compound	symmetry	system	theory	remark	result
In2GaAl3N6	Cm, #8	-	PET-MAD-S 1.6+D3(BJ) (machine-learned potential)	without LO-TO splitting	maximum zone-center phonon frequency (no LO-TO splitting) 768 1/cm
AlWN2	Imm2	on the lattice of VWN2	DFT-PBE	-	calculated E_g 0.0 eV
LiSbS2	R-3m, #166	-	DFT-PBEsol	-	mean atomic volume 20 A^3/atom
HfTi3N4	Cmmm, #65	+3% biaxial strain parallel to (100), zero out-of-plane strain	TPSS	-	electronic density of states near the Fermi level (within about 0.2 eV) 0.448 states/eV per atom